When La2IrGa12 (P4/nbm) is calculated with r2SCAN, the ωp is 3.28 eV, the vF,rms is 6.34 ×10⁵ m/s, the bulk resistivity × electron mean free path is 31.1 ×10⁻¹⁶ Ω m², the minimum plasma energy ħω_p is 2.10 eV, the largest principal value of ωp is 3.74 eV and the product of resistivity and electron mean free path along the most favourable axis is 24.5 ×10⁻¹⁶ Ω m².

We ran r2SCAN on La3Ni2RhPt6 (R-3m) and found that its density of states at the Fermi level is 0.59 per eV per atom.